Computed values

Formula  Symmetry  Case  experiment  Functional  Remark  Result
SnBiSbTe4  -  substitutional As impurity at the Te site (next to 3 Bi and 3 Sn) in a sheet, 1 out of 16  -  GGA-PBE  -  lattice parameter a 4.391 angstrom; height difference Δz between the highest and lowest atoms 11.15 angstrom; average of the 6 shortest interatomic distances from the doping site 3.067 angstrom; relative change in area per atom -0.862 %
TiWTaC3  P3m1  -  -  r²SCAN  -  mean density of states in a window of roughly ±0.2 eV centred on EF 0.327 states/eV per atom
Ta2WMoP4  Amm2  neutral P vacancy (next to 1 Mo, 4 Ta and 1 W), 24-atom cell  -  GGA-PBE  -  mean density of states in a window of roughly ±0.4 eV centred on EF 0.453 states/eV per atom
BiInSe3  -  substitutional Ca impurity at the In site in a sheet, biaxial ε∥ = -0.8%, doping level 1 in 7  -  DFT-LDA  doubtful  net spin magnetic moment per cell 0.000 μB; max. atomic spin moment ms 0.000 μB
LaY2LuO6 (11-20) surface  P3m1  7.4 Å slab  -  GGA-PBEsol  -  theoretical energy gap 2.79 eV
ordered In0.25Ga0.75Se  P3m1  neutral missing Se atom (site 2 of 4), 32-atom host supercell, chemical potentials taken from the elemental phases  -  PBE+D3  doubtful: it includes the strain energy of another functional's geometry  E_form 3.00 eV
ScOs2  P63/mmc  Hf substituting for Sc, 1 in 12  -  r²SCAN  -  energy of substitution -0.01 eV
GaAlNAs  P3m1  neutral H at an interstitial site, 36-atom simulation cell  -  r²SCAN+SOC  -  mean density of states in a window of roughly ±0.4 eV centred on EF 0.116 states/eV per atom
HfPtS4  P2/m  -  -  LDA (VWN)  doubtful: the cell's symmetry or starting geometry may have kept it from a lower structure  electron effective mass 0.45 m_e
wurtzite cadmium(II) oxide (11-20) surface  -  7.3 Å slab  CdO (Fm-3m): mean surface energy = 0.5 J/m² (rough surface enthalpy from heat of dissolution of powder, heat of solution calorimetry)  GGA-PBEsol  -  surface energy σ 0.84 J/m2
GeSb2Se2Te2  -  neutral missing Ge atom in a sheet, 28-atom simulation cell  -  rVV10  doubtful  ionization potential 5.91 eV
In2Sn  -  (001) film, about 7 Å thick ({110} on the underlying tetragonal axes), with Cd for the outermost In  -  GGA-PBEsol  -  WF 4.24 eV